{"formula": "Cu3WAs4", "sg": "Cm, #8", "xc": "r²SCAN+rVV10", "atomic volume [Å³ per atom]": 16}
{"formula": "Ga2TaTiHf2", "sg": "P-4m2, #115", "xc": "r²SCAN", "compression modulus [GPa]": 137}
{"formula": "scandium(III) selenide (Sc2Se3)", "sg": "P-31m, #162", "xc": "r²SCAN+rVV10", "calculated density [g/cm3]": 4.53, "E_coh [eV per atom]": 5.24, "observed": "Sc2Se3 (Fddd): cohesive energy = 4.91 eV per atom (heats of formation); Sc2Se3 (Sc2S3 type, orthorhombic, Fddd): density = 4.55 g/cm³ (298 K)"}
{"formula": "AlCu3O6", "sg": "Ia-3, #206", "xc": "r²SCAN", "largest local moment [μ_B]": 0.91, "volume magnetization μ0M [T]": 0.00, "energy of the lowest non-ferromagnetic order relative to the ferromagnetic state [meV per magnetic atom]": -25}
{"formula": "SnFe2NiO6", "sg": "Pnnm, #58", "xc": "r²SCAN+U", "calculated density [g/cm3]": 5.75, "decomposition energy ΔEd (compound minus competing phases) [meV atom⁻¹]": 71}
{"formula": "WMoN4", "sg": "Pmma", "xc": "r²SCAN", "calculated band-gap energy [eV]": 1.3}
{"formula": "ZnBeP2", "sg": "Pca21, #29", "xc": "r²SCAN", "compression modulus [GPa]": 62}
{"formula": "Al2FeNiS5", "sg": "Cm, #8", "xc": "r²SCAN+rVV10", "calculated density [g/cm3]": 3.62, "decomposition energy ΔEd (compound minus competing phases) [meV atom⁻¹]": 47, "E_coh [eV per atom]": 4.52, "N(EF) [per eV per atom]": 0.13}
{"formula": "CoNiIr3In2", "sg": "Pm", "xc": "r²SCAN", "heat of formation [eV per atom]": -0.1}
{"formula": "TcMn2O6", "sg": "P-31m, #162", "xc": "r²SCAN", "energy of the lowest non-ferromagnetic order relative to the ferromagnetic state [meV per magnetic atom]": -88}
{"formula": "Fe4As2O9", "sg": "P321, #150", "xc": "r²SCAN+U+rVV10", "atomic volume [Å³ per atom]": 12}
{"formula": "MgTi3O6", "sg": "Ia-3", "case": "element: Ti", "xc": "PBEsol+U+V (U and V by linear response)", "highest PBEsol+U+V on-site magnetic moment [μ_B]": 0.69}